r²SCAN+rVV10 predicts that melt-quenched amorphous SiCaPTiO$_x$ (Si:Ca:P:Ti = 72:16:6:6) (remark: a learned potential made the glass) has a density d of 2.50 g/cc.
r²SCAN+rVV10 predicts that melt-quenched amorphous TiBiO$_x$ (Ti:Bi = 54:46) (remark: a learned potential made the glass; this method failed its lab check; its conductivities tend to be low) has an Allen-Feldman thermal conductivity at 100 K of 0.343 W/(m K), an Allen-Feldman thermal conductivity at 150 K of 0.491 W/(m K), an Allen-Feldman thermal conductivity at 200 K of 0.601 W/(m K), an Allen-Feldman thermal conductivity at 250 K of 0.680 W/(m K), an Allen-Feldman thermal conductivity at 400 K of 0.806 W/(m K) and an Allen-Feldman thermal conductivity at 500 K of 0.845 W/(m K).